DFT results

MgZn<sub>3</sub>S<sub>2</sub>Se<sub>2</sub> in P3m1, neutral selenium on the sulfur site (site 2 of 4), 64-atom supercell by r²SCAN => mean outward shift of the defect site's first shell of neighbours 0.079 Å, largest shift of a host atom 0.098 Å
ScCu<sub>4</sub>P<sub>2</sub>, (11-20) surface slab, ~8 Å thick, indexed on the ordered crystal's axes, outermost Cu replaced by Co by HSE12 (remark: doubtful: this k-mesh is coarse for a metal) => work function 3.93 eV
ZrGe<sub>2</sub>O<sub>6</sub> in P-31m, (11-20) surface plane, film 9.8 angstroms in thickness by HSEsol => calculated smallest direct gap 5.370 eV
Ca<sub>2</sub>IrInN in P4/mmm, platinum replacing iridium, 1-in-6 replacement by r2SCAN+rVV10 => substitution energy 0.10 eV
Hf<sub>2</sub>Ti<sub>3</sub>Al<sub>2</sub>C<sub>3</sub> in R-3m, scandium replacing titanium (3-fold site), 1-in-12 replacement by PBEsol => substitution energy 0.50 eV
CrGeO<sub>4</sub> in I4<sub>1</sub>md, (110) surface plane, film 8.8 angstroms in thickness by HSEsol => net moment 0.33 μB per atom
Cs<sub>2</sub>GeF<sub>2</sub>Cl<sub>4</sub> in I4/mmm, (100) surface plane, film 10.5 angstroms in thickness by PBEsol => calculated smallest direct gap 2.924 eV
Y5SiSe5 in P-1, neutral Y vacancy (site 2 of 3), 33-atom cell by r²SCAN => mean outward shift of the defect site's first shell of neighbours 0.070 Å, largest shift of a host atom 0.105 Å
B<sub>3</sub>N<sub>2</sub>As in P3m1, neutral boron-site vacancy (site 3 of 6), vs. pure elements, 48 atoms/cell by HSE06 (remark: doubtful: it includes the strain energy of another functional's geometry) => defect formation energy -2.93 eV
YScCu in P4/nmm by PET-OMAD-S (machine-learned potential) => bulk modulus 65 GPa
Cd<sub>2</sub>SnGeAs<sub>4</sub> in I-42m by HISS => density of states within about 0.4 eV of the Fermi level 0.054 states/eV per atom
Co<sub>2</sub>PdNi<sub>5</sub> in R3m, (11-20) surface plane, film 5.0 angstroms in thickness by r²SCAN => surface energy 2.19 J/m²